DFT results

Cu₂InCoSe₄ (copper indium cobalt selenide) (I4̄2m, #121) by LDA (remark: doubtful: it includes the strain energy of another functional's geometry) -> formation enthalpy -0.20 eV atom⁻¹
La₂NiGa₃ intermetallic (Pmm2, #25) by PET-OMat-S (machine-learned potential) -> formation enthalpy -0.60 eV atom⁻¹
CsK₂I₃ (cesium potassium iodide) (P3̄m1, #164) by PBEsol -> formation enthalpy -1.64 eV atom⁻¹
MoVAl₆ intermetallic (P4/mmm, #123) by LDA -> formation enthalpy -0.28 eV atom⁻¹
Te₂As₂S (R3̄m, #166) by rVV10 -> formation enthalpy -0.08 eV atom⁻¹
Cd₂HgZn₃Te₆ (cadmium mercury zinc telluride) (P3m1, #156) by r²SCAN -> formation enthalpy -0.48 eV atom⁻¹
PdZn₂ intermetallic (Fm3̄m, #225) by RPA@r2SCAN -> formation enthalpy -0.26 eV atom⁻¹
Ti₂Nb₂Ru intermetallic (R3̄m, #166) by RPA@r2SCAN -> formation enthalpy -0.18 eV atom⁻¹
ZrNi2Ag3 (P6/mmm) by PET-OMat-S (machine-learned potential) -> formation enthalpy 0.17 eV atom⁻¹
Pb5Si2C (P3m1) by LDA -> formation enthalpy 0.58 eV atom⁻¹
MgNbNi2 (P4/mmm) by AM05 -> formation enthalpy -0.14 eV atom⁻¹
Fe₇Ga intermetallic (Fm3̄m, #225) by PET-OMat-S (machine-learned potential) -> formation enthalpy 0.03 eV atom⁻¹
ordered Zn₀.₂₅Mg₀.₇₅Se₀.₂₅Te₀.₅S₀.₂₅ (Pm, #6) by PBEsol -> formation enthalpy -0.90 eV atom⁻¹
ordered Sn₀.₅Ge₀.₂₅Si₀.₂₅ (P3m1, #156) by LDA (remark: doubtful: it includes the strain energy of another functional's geometry) -> formation enthalpy 0.18 eV atom⁻¹
KNaLiAsS₄ (I4̄, #82) by LDA -> formation enthalpy -0.93 eV atom⁻¹
SrCaLi (P4/nmm) by r²SCAN -> formation enthalpy 0.03 eV atom⁻¹
Fe₃RuSi₄ (iron ruthenium silicide) (Im3̄m, #229) by PBEsol -> formation enthalpy -0.60 eV atom⁻¹
Ca₂PdIn intermetallic (P4/mmm, #123) by PBEsol -> formation enthalpy -0.55 eV atom⁻¹
ZnSn₂O₅ (zinc tin oxide) (Cmcm, #63) by PBEsol -> formation enthalpy -1.60 eV atom⁻¹
Sc2GeO (P63/mmc) by MS-PBEl -> formation enthalpy -1.74 eV atom⁻¹
ordered ZrTe₂Se₀.₅S₀.₅ (Pm, #6) by HSE06+D3(BJ) -> formation enthalpy -1.04 eV atom⁻¹
Sr₂AlTaO₆ (strontium aluminum tantalum oxide) (P4/mmm, #123) by r²SCAN -> formation enthalpy -3.35 eV atom⁻¹
Y₃Au₂In intermetallic (P4/mmm, #123) by r2SCAN+SOC -> formation enthalpy -0.85 eV atom⁻¹
Hg₃Zn₃Se₄Te₂ (Cm, #8) by rMS-RPBEl (remark: doubtful: it includes the strain energy of another functional's geometry) -> formation enthalpy -0.32 eV atom⁻¹